DFT results

The (13-3) surface of Mg2HgSe3 in Cc was studied in r2SCAN+rVV10, where its surface energy equals 0.52 J/m². the ordered Ta₀.₅Nb₀.₅As(001) surface in Imm2, orthorhombic was studied in r2SCAN+rVV10, where its surface energy equals 2.40 J/m². the C14 WBe₂(101̄0) surface was studied in r2SCAN, where its surface energy equals 3.51 J/m². Within r2SCAN, the Rb₆MgTl₆Sn₆(101̄1) surface in R3̄, rhombohedral is found to have a surface energy of 0.18 J/m². Within r2SCAN+rVV10, the Cs₂LiAs₇(0001) surface in R3m, rhombohedral (remark: perhaps lowered by a distortion) is found to have a surface energy of 0.28 J/m². the Y₂Au₆Cd(114) surface in I4/mmm, tetragonal was studied in r2SCAN, where its surface energy equals 0.98 J/m². Within r2SCAN+rVV10, the GaAl₂Si₂As₃(112̄0) surface in P6₃mc, hexagonal is found to have a surface energy of 1.09 J/m². the ordered Zr₀.₇₅Ti₀.₂₅N(001) surface in I4/mmm, tetragonal was studied in r2SCAN, where its surface energy equals 1.55 J/m². The (20-21) surface of Ti6Si2B in P-62m was studied in r2SCAN, where its surface energy equals 2.43 J/m². Within r2SCAN, the Sc₂Ru₃Si(0001) surface in P6₃/mmc, hexagonal is found to have a surface energy of 1.98 J/m². the PtScTe(001) surface in P4/nmm, tetragonal was studied in r2SCAN+rVV10, where its surface energy equals 0.37 J/m². the CsAgSe(211) surface in P4/nmm, tetragonal was studied in r2SCAN+rVV10, where its surface energy equals 0.38 J/m². the ZnAl₁₀O₁₆(0001) surface in R3m, rhombohedral was studied in r2SCAN, where its surface energy equals 1.26 J/m². the Ba₂Ge(110) surface in Fm3̄m, cubic was studied in r2SCAN, where its surface energy equals 0.45 J/m². the Nb₆Mo₃PtIn₂(001) surface in P4₂/mmc, tetragonal was studied in r2SCAN, where its surface energy equals 2.01 J/m². The (001) surface of MoTc4Si3 in Cmcm was studied in r2SCAN, where its surface energy equals 2.08 J/m².